Calculated properties

r²SCAN+rVV10 run on bare monoclinic-phase ZrO2 (-111) substrate, Ti atom (bonded to 4 N, and to 2 O of the surface) of intact adsorbed Ti(NMe2)4, coverage = 0.75/nm2 finished: shortest Ti–N bond length = 1.92 Å, largest bond length d(Ti–N) = 2.21 Å, d_min(Ti_ads–O_surf) = 2.06 Å, max. Ti-O bond length (adsorbate-substrate) = 2.30 Å, vertical position with respect to the top non-H surface atom prior to adsorption = 1.5 Å
rev-vdW-DF2//r²SCAN+rVV10 run on F/Ir(100) with 6.8 F atoms nm⁻² adsorbed on the originally clean surface, reaction 1/2 F2(g) → F(surface), periodic surface cell, 1.18 nm² in area (remark: r2SCAN+rVV10 missed its lab check) finished: ΔE_r averaged over coverage from 0 to this value = -2.69 eV, interval-averaged reaction energy (coverage from 3.4/nm² to the current coverage) = -2.62 eV
r2SCAN run on MoN (Pnma), Pd on Mo's site (remark: not checked against measurements; the perfect host can distort, which makes this less sure) finished: solution energy of Pd relative to bulk Pd and bulk Mo = 2.99 eV
PBEsol (partly with r²SCAN force constants) + T-matrix run on sapphire (Al2O3), S_O defect, zero net charge (remark: not checked against measurements) finished: minimum resonant phonon-scattering frequency, sharp or broad, from the phase shifts δ(ω) = 5.9 THz
HSE06 ΔSCF run on amorphous HfO2 on amorphous SiO2, Hf atom (bonded to 7 O at 2.01 to 2.37 Å; 4.6 Å from the defect's centre; 0.3 Å into the amorphous HfO2 from the interface) at interstitial H (charge +1; 1.3 Å into the amorphous HfO2 from the interface) in a stack (remark: atoms' shifts narrowly missed their lab check; one small model of the interface; includes a wider rearrangement of the stack; the frozen core made Hf's shifts 21% too large in test molecules) finished: Hf 4f BE shift (reference: mean peak position inside the amorphous HfO2, defect absent) = 1.03 eV
r²SCAN+rVV10 run on bare Mo(110), band of the antisymmetric N-C stretch of CH3 bonded to N (mixed with the rock of CH3 bonded to N; one mode per cell) at the reacting site before the step NMe2* → MeN=CH2* + H* (earlier: NMe2 is adsorbed alone), 1.1 nm² cell finished: mean length of the bonds involved in the stretch = 1.470 Å, longitudinal interatomic force constant (Cartesian IFC) of the bond = 17.6 eV/Å², portion of the band attributable to the stated motion = 61 %
harmonic transition-state theory on rev-vdW-DF2 run on decomposition NO* ⟶ N* + O* over Hf/N-terminated HfN(100) (remark: this method missed its lab check on barriers; the path may rise further; only an estimate, as no saddle converged) finished: log10(k_f/s⁻¹) at 200 °C = 10.0, log10(k_f/s⁻¹) at 300 °C = 10.5, log10(k_f/s⁻¹) at 400 °C = 10.8, log₁₀(k_−1/s⁻¹), reverse step, per site with θ = 1 for each reacting adsorbate, T = 300 °C = -0.3
ωB97X-D3(BJ) (ωB97X-V for some structures) run on gas-phase ligand exchange Ru(acac)2(CO)2 + AlH3 → RuH(acac)(CO)2 + AlH2(acac), acac: acetylacetonate finished: molar entropy of the transition structure for elementary step 1 of 2 on the singlet PES relative to the separated reactants (298 K, 1 bar) = -156.2 J/(mol K), zero-point correction to the barrier measured from the separated reactants for step 1 of 2 on the singlet pathway = 4.5 kJ mol⁻¹
HSE06 on r²SCAN geometries run on indium gallium oxide (amorphous, 2 In per 1 Ga), O atom (bonded to 1 In and 2 Ga; 3.92 Å from the defect) at interstitial H (charge +1; as a hydroxyl; nearest metals In at 2.4 Å, In at 2.4 Å, In at 3.0 Å, Ga at 3.1 Å and Ga at 3.1 Å) (remark: such values missed their lab check; a learned potential made the glass) finished: ¹⁷O NMR quadrupolar coupling parameter C_Q = 4.62 MHz
DD-PBE0 on HSE06 geometries run on 4H-SiC (P6_3mc, hexagonal), Ag_Si defect, 4H, q = -1, S = 1, Si(h) site, approx. C_3v finished: combined contribution of all silver atoms to the net spin magnetisation = 0.35 electrons, combined contribution of all carbon atoms to the net spin magnetisation = 1.50 electrons, combined contribution of all silicon atoms to the net spin magnetisation = 0.15 electrons
LDA run on P42/nmc tetragonal ZrO2 containing 3.12% silicon and 3.12% cerium on the metal sites, zero pressure, one Zr30SiCeO64 SQS (remark: not checked against measurements) finished: tr(ε_∞)/3 = 5.63
r2SCAN run on glassy In2O3, In atom (bonded to 5 O and 1 H; to 6 O without the defect; 2.08 Å from the defect) at an O vacancy holding one H (charge +1; as H on metal; the missing O was bonded to 4 In; nearest metals In at 2.1 Å, In at 2.1 Å, In at 2.4 Å, In at 2.5 Å and In at 3.5 Å) (remark: not checked against measurements; a learned potential made the glass; without the cell's charged background, about 0.2 eV higher per unit of positive charge; with the core hole its sign may differ) finished: initial-state contribution to the In 1s binding energy shift from the average over In atoms in the defect-free film = 0.03 eV, initial-state ΔBE(In 1s) vs. the same atom without the defect = 0.34 eV
a mean-field microkinetic model on r²SCAN+rVV10//rev-vdW-DF2 (worse than guessing on published processes) run on thermal atomic layer deposition of Ni on Ni(111) using Ni(iPr-dad)2 followed by NH3 and then H2, doses: 10 Pa for 2 s then 100 Pa for 10 s then 100 Pa for 10 s, with 5 s purges, iPr-dad: 1,4-diisopropyl-1,4-diazabutadiene (remark: this model missed its lab check; the model has no sink for the precursor's carbon, so any that stays limits growth; no growth of Ni, with solid C favoured; that may be false, as this functional puts deposition too far uphill) finished: net growth per cycle of nickel at a deposition temperature of 100 °C = 0.00 atoms/nm²
ωB97M-V/SMD//B3LYP-D4 run on edge-site SiF2-Si bond of a Si10 cluster model of H-terminated Si(100), oxidized in water by H2O2 + F⁻, nonconcerted oxidation, 3 additional explicit H₂O, 1 M preformed etchant complex (remark: this method missed its lab check) finished: electronic energy of the entrance-channel complex relative to the separated-reactant asymptote = -52.1 kJ mol⁻¹, TS1 electronic energy relative to the free reactants (Si-F bond forms) = -50.0 kJ mol⁻¹, electronic energy of the intermediate (IM, adduct) relative to the separated-reactant asymptote = -78.8 kJ mol⁻¹, electronic energy of the second transition state relative to the separated reactants (2 Si-O bonds form, Si-Si breaks, O-O breaks and 3 H transfers) = -1.1 kJ/mol, electronic energy ΔE of the product complex referenced to the free reactants = -607.2 kJ mol⁻¹
HSE06 on r²SCAN geometries run on indium zinc oxide (amorphous, 1 In per 2 Zn), In atom (bonded to 6 O; 2.57 Å from the defect) at interstitial H (charge +1; as a hydroxyl; nearest metals Zn at 2.3 Å, Zn at 2.4 Å, Zn at 2.5 Å, In at 2.6 Å and Zn at 2.7 Å) (remark: such values missed their lab check, which had only other elements; a learned potential made the glass; includes a lasting rearrangement of the glass) finished: C_Q(¹¹⁵In) = -104 MHz
r²SCAN ΔSCF on r²SCAN+rVV10 geometries run on hydroxylated m-HfO2(-111) with 2.3 terminal OH, 2.3 bridging OH and 2.3 H2O per nm², C atom (in C9H17N2Zr; bonded to H, 2 C and Zr; one of 5 alike) of the adsorbed product of the step O-H* + ZrCp(NMe2)3 → O-Zr(C5H5)(NMe2)2* + HNMe2, coverage = 0.76/nm2 (remark: its lab check passed, but had no case like this; the product may have lower forms) finished: C 1s binding energy (referenced to the vacuum level of the adsorbate-free surface, calibrated to one measured line) = 289.33 eV
ωB97X-D3(BJ) run on gaseous MgCp(iPr)⁺, doublet, cation of: (cyclopentadienyl)(isopropyl)magnesium finished: zero-point energy correction = 4.769 eV
PBEsol on rescaled r²SCAN geometries run on AlNb3 (Pm-3n, cubic), freestanding 0.98 nm (100) film, 7 atomic planes, Al/Nb termination top and bottom, 300 K, I ∥ less conductive in-plane <100> axis (remark: not checked against measurements; functionals differ widely on its moments) finished: ballistic conductance normalised to width = 6.34 G₀/nm, ballistic conductance per unit area = 0.508 ×10¹⁵ S/m², ballistic conductance per area normalized to the bulk value = 0.525, conductivity relative to bulk at the same constant relaxation time = 0.353
r2SCAN run on NbC (Fm-3m, cubic), diffusion of interstitial Cr (remark: not checked against measurements) finished: migration energy for three-dimensional diffusion = 1.34 eV, solution energy at the highest saddle point, relative to bulk Cr = 7.31 eV
DD-r²SCAN run on tetragonal SrTiO3 (I4/mcm), Ag on Ti's site, net spin 0 μB at charge +1 and 1 μB at charge 0 (remark: the same atoms are lower as another defect; one charge is never the lowest (negative U); depends on the cell's size; may include a distortion of the host itself) finished: (0/+1) level relative to the valence band maximum = 1.13 eV, (0/+1) level's depth below the conduction band minimum = 2.62 eV
PBEsol on r²SCAN geometries run on Ti5Si3 (P63/mcm), In on Si's site, rich limits set by the pure elements or spontaneous vacancies, ignoring other compounds (remark: not checked against measurements) finished: In impurity formation energy in the Ti-rich limit, referenced to bulk In = 0.12 eV, In impurity formation energy in the Si-rich limit, referenced to bulk In = 2.36 eV
PBEsol ΔSCF on r²SCAN+rVV10 geometries run on β-Si3N4(0001) (6.0 NH2/nm², 6.0 NH/nm²), Cl atom (in Cl4H3N2Si2; bonded to Si; one of 4 alike) of the adsorbed product of the step N-Si(SiCl3)Cl2* + N2H4 → N-Si(SiCl3)Cl(NHNH2)* + HCl (earlier: Si2Cl6 binds at N-H and loses Cl as HCl; SiCl3 = trichlorosilyl), coverage = 0.67/nm2 (remark: its lab check passed, but had no case like this; the product may have lower forms) finished: Cl 2p3/2 binding energy (referenced to the vacuum level of the adsorbate-free surface, calibrated to one measured line) = 204.58 eV
r²SCAN molecular dynamics run on clean Ru(0001), one impact of a neutral 35 eV Ar atom, incidence: normal, aim offset: 0.1 Å from the highest Ru, impact parameters: 0.10 Å (Ru, top) and 1.48 Å (Ru, 2.0 Å below top), slab: 0 K, frame: max. force on projectile (remark: one trajectory, not a mean) finished: force experienced by the projectile = 99.2 eV/Å, projectile distance to the closest ruthenium atom = 1.40 Å, depth z of the projectile (z = 0 at the topmost host atom, z > 0 below) = -1.29 Å, projectile kinetic energy E_k = 1.35 eV
RPBE ΔSCF on r²SCAN+rVV10 geometries run on bare cubic TaN(100), distorted, C atom (bonded to H and 2 C; one of 2 alike) of intact adsorbed pyrrole, coverage 0.65 per nm² (remark: not checked against measurements; the thin slab distorts; the surface is metastable, as it has a lower form; the slab is probably too thin, so it may be 0.4 eV off) finished: core-level C 1s binding-energy shift (relative to C bonded to H and 2 C in gaseous pyrrole, after adding the adsorbate-free surface's work function) = -2.05 eV
r²SCAN+rVV10//rev-vdW-DF2 run on reaction Co(CO)* → Co* + CO* on Si-terminated CoSi2(111) precovered with 2.7 Co per nm², slab area 1.12 × 10⁻¹⁴ cm² per cell (remark: the same calculation in rev-vdW-DF2 missed its lab check on clean surfaces' barriers; may include the slab's own magnetism; only an estimate, as no saddle converged) finished: coverage-induced shift of the transition-state energy from its clean-surface value, both relative to the gas phase = 0.23 eV
r²SCAN+rVV10//rev-vdW-DF2 run on Sc(Me-amd)3 adsorbed on Sc/Si-terminated ScSi(010) (axes c < a < b), Me-amd: N,N'-dimethylacetamidinate (remark: the same calculation in rev-vdW-DF2 missed its lab check) finished: ΔE_ads (negative for stable adsorption) = -4.23 eV, ΔE_f [Sc(s), CH4(g), NH3(g), H2(g) reference] = 7.34 eV
HSE06 ΔSCF on r²SCAN+rVV10 geometries run on Si(100)-(2×1), with one H on each dimer atom, Cl atom (in Cl2OV; bonded to V; one of 2 alike) of the adsorbed product of the step Si-H* + VOCl3 → Si-VOCl2* + HCl, coverage 0.85 per nm² (remark: not checked against measurements; the product may have lower forms; less sure, as electrons probably drifted into a level that the hole pulls down) finished: chemical shift ΔE_b of the chlorine 2p3/2 binding energy relative to chlorine bonded to vanadium in VOCl3 vapour = -2.53 eV
PBEsol run on Co (P6_3/mmc, hexagonal), isotropic in-plane tensile strain, (10-10) orientation, out-of-plane lattice spacing optimized finished: ε_zz at ε_xx = ε_yy = 0.8% = -0.6 %, ε_zz at ε_xx = ε_yy = 2% = -1.5 %, ε_zz at ε_xx = ε_yy = 4% = -2.9 %, ε_zz at ε_xx = ε_yy = 6% = -4.3 %
PBEsol run on 4-atom Al nanocluster on a single-layer 1T-SnS2 nanosheet, unreacted on the surface (remark: the same calculation in r2SCAN+rVV10 missed its lab check; rests on an intact structure that is metastable against reacting with the surface; the flat form isn't level) finished: energy change on going from the flat-lying to the heaped or upright form = 0.62 eV
ωB97M-V/C-PCM//B3LYP-D4 run on the aqueous cleavage of the Si-O bond of Si(OH)3-OGe(OH)3 (a cluster model of SiGe's oxide) by OH⁻ with N(CH3)4⁺, 3 further explicit waters, etchant at 1 mol/L, its parts already together, associative path (remark: this method missed its lab check; the change with temperature is unreliable) finished: log10 k (Eyring, per bond, k in s⁻¹, 80 °C, 1 M preassociated etchant) = 6.3
PBEsol on r²SCAN+rVV10 geometries run on a free-standing (0001) film of 10 cation layers cut from wurtzite (P63mc) GaN, 2×2 cell, with 1 × (N³⁻ added on the positive face and N³⁻ taken off on the negative face) per 35 Å² cell (remark: not checked against measurements; unsure, as the film's gap is nearly or fully closed in r2SCAN+rVV10) finished: surface energy (mean of both faces) = 2.65 J m-2, ΔE vs. bulk WZ (P63mc) = 290.9 meV per cation, energy change relative to the bare film per pair of surface charges added (negative = favorable) = -2.137 eV, vacuum level (VL) offset of the +P face with respect to the −P face = -1.19 eV
r²SCAN+rVV10 run on amorphous TiSi2O6, one Kr atom, at one cell's bottleneck, in a ring of 3 Ti, 4 Si and 7 O atoms, centred 2.19 Å from the nearest atom of the undisturbed glass, closest contact Kr to O 2.66 Å (remark: a learned potential made the glass) finished: site-to-site jump distance across the barrier = 6.5 Å, maximum net displacement of a glass atom in the jump over the barrier = 0.8 Å, saddle-point energy of that single hop relative to its higher-energy endpoint (lower-precision settings) = 1.36 eV, E_m of that single hop from its lower-energy site (coarser settings) = 1.58 eV